Calculations on Al2NP (Pmma, orthorhombic) with HSE06+D3(BJ) (remark: doubtful: the cells may differ in a second way, such as a distortion that only some of them made, so their differences needn't come from the stated change) yield a calculated band gap E_g of 1.09 eV. Calculations on Ta8Ru3Zn (P4/mmm, tetragonal) with r2SCAN meta-GGA yield an elastic stiffness c33 of 315.1 GPa, an elastic stiffness c44 of 101.8 GPa and a ν_VRH of 0.385. Calculations on Rb3MnO4 (I-42m, tetragonal) with HSE06 hybrid DFT yield an enthalpy of formation of -1.53 eV/atom. With r2SCAN meta-GGA, we obtain for BeAg2GeO4 (I-4) a volume of 11.8 Å³ per atom.